First-principles data

Within r2SCAN meta-GGA, monoclinic Mg2InVO6 (Cc) (ε_biax = +2% in the (001) plane) is found to have a maximum first-shell O–neighbour separation r_max of 2.134 Å and a lattice strain Δd/d0 of the (001) planes of -2.072 %.
monoclinic RbBSe3 (P21/c) was studied in GGA-PBE, where its computed Eg (direct) equals 1.671 eV.
Within PBE+U, hexagonal GdFe6Si6 (P6/mmm) is found to have an enthalpy of formation of -0.4 eV per atom.
tetragonal PtCd2Zn (P4/mmm) (+1% axial strain in the [001] direction) was studied in GGA-PBEsol (remark: doubtful), where its average lateral strain equals -0.391 %.
monoclinic Sc2GaN3 (C2/m) (under uniaxial strain of -3% in the [100] direction, other dimensions fixed) was studied in GGA-PBE, where its mean nearest-neighbor separation equals 2.161 Å, its shortest Ga–X distance (X in the first shell) equals 2.115 Å and its maximum first-shell Ga–neighbour separation r_max equals 2.284 Å.
wurtzite AlSb was studied in PET-OMAD-S (machine-learned potential), where its ΔE relative to the ZB phase equals 3.57 meV atom⁻¹.
Within TPSS, tetragonal MgLaAlO4 (I4mm) is found to have a CBM effective mass of 0.35 m_e.
trigonal WZrSeTe3 (P3m1) was studied in GGA-PBE (remark: doubtful: it includes the strain energy of another functional's geometry), where its enthalpy of formation equals -0.5 eV per atom.